a-SiO2 slab with 4.1 surface OH per nm², H2 adsorbed on a full inhibitor layer of ethanol (bound by EtOH + OH* → C2H5O* + H2O; 3.4 per nm²), cell footprint 1.45 nm² by r2SCAN+rVV10 (remark: one patch of a glass that a learned potential made; the slab has a lower form) => change in the cell's dipole moment on adsorption (positive if its positive end points outward) -0.03 e Å, adsorption-energy ZPE correction 0.04 eV, harmonic adsorption entropy at 250 °C and 1 bar -63 J/(mol K)